## m-HfO2, sulfur–tin defect pair (S_O–Sn_Hf), charge -1, spin 1/2, on the O site with 3 Hf at a mean 2.08 Å, about C1 symmetry, nucleus: O with 2 Hf at 2.01 to 2.09 Å and 1 Sn at 2.04 Å, 2.04 Å from the atom with the most spin
PBEsol on HSE06 geometries results
remark: this charge is never the stable one
isotropic ¹⁷O hyperfine constant A_iso: -39.1 MHz
uniaxial hyperfine constant b of the oxygen-17 nucleus (A∥ = a + 2b): -5.93 MHz
electric quadrupole interaction constant eQV_zz/h of O-17: -1.96 MHz
Voronoi atomic spin population ρ: 0.042 electrons

## m-ZrO2, hafnium–silicon defect pair (Hf_Zr–Si_Zr), charge -1, spin 1/2, about C1 symmetry, nucleus: O with 1 Si at 1.67 Å and 2 Zr at 2.12 to 2.20 Å, 1.67 Å from the atom with the most spin
PBEsol on HSE06 geometries results
isotropic ¹⁷O hyperfine constant A_iso: -47.7 MHz
uniaxial hyperfine constant b of the oxygen-17 nucleus (A∥ = a + 2b): -8.97 MHz
electric quadrupole interaction constant eQV_zz/h of O-17: -2.61 MHz
Voronoi atomic spin population ρ: 0.057 electrons

## theta-Al2O3, vacancy–hydrogen defect pair (V_Al–H_i), charge 0, spin 1, on the Al site with 4 O at a mean 1.77 Å, about C1 symmetry, nucleus: O with 3 Al at 1.80 to 1.94 Å, 3.05 Å from the atom with the most spin
DD-PBE0 on HSE06 geometries results
isotropic ¹⁷O hyperfine constant A_iso: -28.7 MHz
uniaxial hyperfine constant b of the oxygen-17 nucleus (A∥ = a + 2b): -42.7 MHz
electric quadrupole interaction constant eQV_zz/h of O-17: -7.49 MHz
Voronoi atomic spin population ρ: 0.519 electrons

## ZrHfO4 in Pc, yttrium replacing hafnium (Y_Hf), polar orthorhombic phase, Hf and Zr in alternate (001) planes, charge 0, spin 1/2, about C1 symmetry, nucleus: O with 2 Hf at 2.13 to 2.21 Å, 1 Zr at 2.29 Å and 1 O at 2.36 Å, with the most spin
HSE06 results
remark: a lower, rearranged state exists; the defect's images may have set the spin's place
isotropic ¹⁷O hyperfine constant A_iso: -53.5 MHz
uniaxial hyperfine constant b of the oxygen-17 nucleus (A∥ = a + 2b): -97.0 MHz
electric quadrupole interaction constant eQV_zz/h of O-17: -9.88 MHz
quadrupole asymmetry parameter: 0.05
Voronoi atomic spin population ρ: 0.618 electrons
Ns↑ − Ns↓ in the atom's PAW sphere: 0.011 electrons

## HfSiO4 in I41/amd, nitrogen–phosphorus defect pair (N_O–P_Si), charge -1, spin 1/2, about C1 symmetry, nucleus: O with 1 Si at 1.61 Å and 2 Hf at 2.17 to 2.18 Å, 2.17 Å from the atom with the most spin
HSE06 results
remark: this charge is never the stable one
isotropic ¹⁷O hyperfine constant A_iso: 8.03 MHz
uniaxial hyperfine constant b of the oxygen-17 nucleus (A∥ = a + 2b): -1.55 MHz
Voronoi atomic spin population ρ: 0.044 electrons
Ns↑ − Ns↓ in the atom's PAW sphere: -0.001 electrons
net p-electron spin within the atom's projector augmented-wave sphere: -0.001 electrons

## α-quartz SiO2 in P3221, magnesium–lithium defect pair (Mg_Si–Li_i), charge +1, spin 1, about C2 symmetry, nucleus: O with 1 Si at 1.68 Å and 1 Mg at 1.96 Å, with the most spin, mean of 2 alike
HSE06 results
remark: the ground state is unsure
isotropic ¹⁷O hyperfine constant A_iso: -21.7 MHz
uniaxial hyperfine constant b of the oxygen-17 nucleus (A∥ = a + 2b): -64.8 MHz
electric quadrupole interaction constant eQV_zz/h of O-17: -14.8 MHz
quadrupole asymmetry parameter: 0.44
Voronoi atomic spin population ρ: 0.868 electrons
Ns↑ − Ns↓ in the atom's PAW sphere: 0.012 electrons

## periclase (MgO), nitrogen–vacancy defect pair (N_O–V_O), charge 0, spin 1/2, about C2v symmetry, nucleus: O with 6 Mg at 2.08 to 2.14 Å, 2.08 Å from the atom with the most spin, mean of 2 alike
PBEsol on HSE06 geometries results
isotropic ¹⁷O hyperfine constant A_iso: -15.0 MHz
uniaxial hyperfine constant b of the oxygen-17 nucleus (A∥ = a + 2b): -2.64 MHz
electric quadrupole interaction constant eQV_zz/h of O-17: -0.56 MHz
Voronoi atomic spin population ρ: 0.019 electrons

## β-Ga2O3, nitrogen–lithium defect pair (N_O–Li_i), charge +1, spin 1/2, on the O site with 3 Ga at a mean 1.87 Å, about C1 symmetry, nucleus: O with 3 Ga at 1.81 to 1.94 Å, 2.94 Å from the atom with the most spin
DD-PBE0 on HSE06 geometries results
isotropic ¹⁷O hyperfine constant A_iso: -4.88 MHz
uniaxial hyperfine constant b of the oxygen-17 nucleus (A∥ = a + 2b): -4.17 MHz
electric quadrupole interaction constant eQV_zz/h of O-17: 6.34 MHz
Voronoi atomic spin population ρ: 0.023 electrons

## quartz-type GeO2, yttrium replacing germanium (Y_Ge), charge +1, spin 1, about C1 symmetry, nucleus: O with 1 Ge at 1.71 Å and 1 Y at 2.07 Å, 2.78 Å from the atom with the most spin
DD-PBE0 on HSE06 geometries results
remark: a lower, rearranged state exists; the ground state is unsure
isotropic ¹⁷O hyperfine constant A_iso: -8.71 MHz
uniaxial hyperfine constant b of the oxygen-17 nucleus (A∥ = a + 2b): -2.42 MHz
electric quadrupole interaction constant eQV_zz/h of O-17: -5.89 MHz
Voronoi atomic spin population ρ: 0.026 electrons